Within r2SCAN meta-GGA, In11Ni6Pr5 in Cmmm, no. 65 is found to have a Pr-5d N(EF) per eV per Pr atom of 0.44, a Ni-3d N(EF) per eV per Ni atom of 0.46, an In-5s N(EF) per eV per In atom of 0.031 and an In-5p N(EF) per eV per In atom of 0.19.